r²SCAN run on amorphous InGaZnO₄, In atom (with a share of the trapped electrons; neighbours O at 2.10, 2.30 and 2.34 Å; nearest metal In at 2.82 Å; 2.56 Å from the defect) at interstitial H (charge -1; as a hydroxyl; nearest metals In at 2.5 Å, In at 2.5 Å, In at 2.6 Å, Zn at 2.9 Å and Ga at 3.1 Å) (remark: such values missed their lab check, which had only other elements; a learned potential made the glass; metals trap two of the electrons, and in HSE06 such forms are almost never as stable as charge +1; includes a lasting rearrangement of the glass) finished: ¹¹⁵In C_Q = -400 MHz, electric field gradient asymmetry parameter = 0.15